DFT results

| compound | case | theory | remark | net GPC (Mo, 100 °C) [atoms/nm²] | net GPC (Mo, 200 °C) [atoms/nm²] | net GPC (Mo, 300 °C) [atoms/nm²] | net GPC (Mo, 400 °C) [atoms/nm²] |
|---|---|---|---|---|---|---|---|
| thermal ALD growth of molybdenum on the Mo(111) surface from sequential pulses of Mo((CH<sub>3</sub>)<sub>3</sub>CN)2(N(CH<sub>3</sub>)<sub>2</sub>)2 and then O<sub>2</sub> | doses: 10 Pa for 2 s then 100 Pa for 10 s, with 5 s purges | a mean-field microkinetic model on r2SCAN+rVV10//rev-vdW-DF2 (worse than guessing on published processes) | this model missed its lab check; the model has no sink for the precursor's carbon, so any that stays limits growth; saturation is unsure, as dense layers rebuild the surface; no growth of Mo, with solid MoO2 favoured; that may be false, as this functional puts deposition too far uphill | 0.00 | 0.00 | 0.00 | 0.00 |